First-principles data

RPBE on rescaled r²SCAN geometries run on As1 Ta1 [No. 109], free-standing [100] NW (diameter 1.24 nm), modeled as a periodic Ta12As12 cell of 24 atoms (remark: partly reconstructed from the ideal cut) finished: minimum atomic magnetic moment m_min (negative when opposite to the largest moment) = -0.01 μB, sum of local magnetic moments per 24-atom cell = 0.60 μB